DFT results

titanium disilicide (No. 63), one N atom captured by the Ti monovacancy, N next to 3 Si and 1 Ti, including the vacancy's formation, N taken from NH3 with release of H2, removed Ti referred to the pure element by PBEsol on rescaled r2SCAN geometries (remark: not checked against measurements) -> dissolution energy neglecting zero-point vibrations 4.22 eV, ZPE-corrected solution energy (ZPE from r2SCAN) 3.82 eV
InGaZnO₄ (amorphous, quench rate = 3 K/ps), mean spectrum of 64 random O atoms, defect-free, 1 eV broadening, energy scale calibrated to ZnO's measured peak by LAK with a full core hole on r2SCAN geometries (remark: such values missed their lab check; a learned potential made the glass) -> O K-edge onset energy (σ = 0.25 Mb) 532.03 eV, O K-edge XAS intensity-weighted average energy (IWAE, 528–548 eV) 538.50 eV, oxygen K-shell absorption peak energy E_p (only peak) 534.4 eV
hydroxylated anatase TiO2(001), with 4.7 terminal OH per nm², intact adsorbed benzotriazole, coverage 0.78 per nm² by r2SCAN on r2SCAN+rVV10 geometries (remark: the real surface's full reconstruction is left out) -> adsorbate-induced VL shift vs. the surface before adsorption -0.78 eV
Ga-Zn-O in the amorphous phase (Ga:Zn at. ratio 1:1), O atom (bonded to 2 Ga and 1 Zn; 2.78 Å from the defect) at an O vacancy holding one H (charge -1; as H on metal; the missing O was bonded to 1 Ga and 3 Zn; nearest metals Ga at 1.8 Å, Zn at 2.6 Å, Zn at 2.6 Å, Zn at 2.7 Å and Ga at 2.8 Å) by DFT-r2SCAN (remark: such values missed their lab check; a learned potential made the glass; metals trap two of the electrons; includes a lasting rearrangement of the glass) -> C_Q(¹⁷O) 5.61 MHz, electric field gradient asymmetry parameter 0.47
In-Zn-O in the amorphous phase (In:Zn at. ratio 2:1), O atom (bonded to 3 In and 1 Zn; 3.57 Å from the defect) at interstitial H (charge -1; as a hydroxyl; nearest metals Zn at 2.4 Å, In at 2.5 Å, Zn at 2.6 Å, In at 2.8 Å and In at 3.1 Å) by DFT-r2SCAN (remark: such values missed their lab check; a learned potential made the glass; metals trap two of the electrons, and in HSE06 such forms are almost never as stable as charge +1; includes a lasting rearrangement of the glass; the sign means little, as η is near 1) -> C_Q(¹⁷O) -2.46 MHz, electric field gradient asymmetry parameter 0.95
a bilayer of GaSe-type Ga2SSe (S-Ga-Ga-Se from the bottom) on GaSe-type Ga2SSe (Se-Ga-Ga-S from the bottom) sliding from AbbA BccB to AbbA CaaC stacking, sites lettered from the bottom, anions in capitals by rev-vdW-DF2 (remark: the same calculation in r2SCAN+rVV10 missed its lab check; sensitive to the choice of valence shells) -> shear soliton width (Frenkel-Kontorova model) 4.06 nm
α-In₂Se₃-prototype monolayer GaInS₂Se (top to bottom S-In-Se-Ga-S), the polar form is the one with its fourfold metal below, in a form with sixfold metals and the middle anion centred (AbCaB), on its own relaxed lattice by DFT-PBEsol (remark: not checked against measurements) -> relative energy with respect to the polar structure 205.79 meV per 5-atom cell
clean Rh(111) surface, surface Rh atom (bonded to 9 Rh, and to Cl of the adsorbate; level with the adsorbate-free surface's top heavy atom; one of 4 alike) beside the adsorbed product of the step WCl5 → WCl4* + Cl*, coverage 1.01 per nm² by r2SCAN on r2SCAN+rVV10 geometries (remark: the product may have lower forms) -> ground-state QTAIM charge of Rh 0.09 e, Bader charge of Rh with the core hole (hole charge included) -0.04 e, spread of initial-state Rh 3d5/2 binding-energy shifts over like sites (maximum minus minimum) 0.12 eV
oxidation of SiH-H at its Si-H bond, on an edge of an H-capped ten-atom cage cluster of silicon mimicking the (100) face, by H₂O₂ with HF in aqueous solution, 3 further explicit waters, etchant at 1 mol/L, its parts already together, one-step oxidation by B3LYP-D4/C-PCM (remark: this method missed its lab check) -> Gibbs free energy rise ΔG (25 °C, between the two barrier-defining points of ωB97M-V) 134.6 kJ mol⁻¹
Nb in place of one Pt atom 4.6 Å below the Pt(111) surface by rev-vdW-DF2 (remark: this method missed its lab check on pure metals) -> energy to replace one platinum atom with niobium using the elemental solids as reservoirs -3.40 eV
Co substituting for Cu at the coincidence interface of Al-terminated θ-CuAl2(001) with Ti(0001), one solute atom per 1.08 nm², matched at 3:15 surface cells, rotated by 15°, Ti strained by 0.1% and -3.6% by RPBE (remark: the same calculation in r2SCAN missed its lab check; an idealized interface, with no sites tried inside the Ti; the partner has distorted; the interface was relaxed in a higher electronic state; its electronic state is unsure; the conductor would break within itself first; the fracture surfaces are metastable) -> Δ(2γ_int) per solute atom in the Rice-Wang model, solute on the Ti fracture surface (negative = embrittling) 1.67 eV
cadmium telluride, vacancy on the Cd sublattice (V_Cd), net spin 1 μB at charge -1 and 0 μB at charge -2 by HISS (remark: one charge is never the lowest (negative U); such values missed their lab check) -> effective harmonic phonon energy of the q = -1 potential energy curve in the -1/-2 configuration coordinate diagram 7 meV, E(q = -2, R_eq of q = -1) − E(q = -2, R_eq of q = -2) 0.42 eV, S (q = -2, from the q = -1 geometry) 53, effective harmonic phonon energy of the q = -2 potential energy curve in the -1/-2 configuration coordinate diagram 7 meV, PL band width W(0 K) for electron capture by the -1 state 0.15 eV